DFT results

DFT-HSE06 run on LiGaC4N4 (P-43m) (remark: without LO-TO splitting) finished: top optical phonon = 2374 cm⁻¹
HSE06+D3(BJ) run on C6H3F3 (C2/c), P = 6 GPa (remark: without LO-TO splitting) finished: top optical phonon = 3335 cm⁻¹
r2SCAN+D3(BJ) run on C5H3ClN2O2 (P1), P = 8 GPa (remark: without LO-TO splitting) finished: top optical phonon = 3290 cm⁻¹
PET-MAD-S 1.6+D3(BJ) (machine-learned potential) run on C7H7NO3S (P-1) (remark: without LO-TO splitting) finished: top optical phonon = 3227 cm⁻¹